Calculated properties

compound & space group & theory & remark & result & experimental value \\
\hline
HfTiSe₄ & P2/m & r2SCAN+rVV10 & - & calculated least direct gap 0.20 eV & - \\
HfSi₂O₆ & C2/c & hybrid DFT (HSE06) & - & calculated least direct gap 7.52 eV & - \\
Ga2Te3 & Cc & hybrid DFT (HSE06) & - & calculated least direct gap 1.51 eV; calculated band gap with spin-orbit coupling 1.14 eV & Ga2Te3 (F-43m): band gap = 1.3 eV \\
Hf₂ZrN₄ & Cmcm & hybrid DFT (HSE06) & - & calculated least direct gap 1.01 eV; density 10.03 g/cm³; energy above competing phases 7 meV/atom & - \\
RhSbSe & P2₁3 & hybrid DFT (HSE06) & - & calculated least direct gap 1.54 eV; calculated band gap with spin-orbit coupling 1.16 eV & - \\
Cs₂Ga₃(As₃O₁₀)(AsO₄)₂ & C2/c & hybrid DFT (HSE06) & - & calculated least direct gap 4.91 eV; calculated band gap with spin-orbit coupling 4.83 eV & - \\
ZnBe₂Te₃ & Cc & hybrid DFT (HSE06) & - & calculated least direct gap 3.15 eV; calculated band gap with spin-orbit coupling 2.47 eV & - \\
Nd₂Ti₂O₅Se₂ & I4/mmm & hybrid DFT (HSE06) & 4f levels left out & calculated least direct gap 1.29 eV; calculated band gap with spin-orbit coupling 1.11 eV & - \\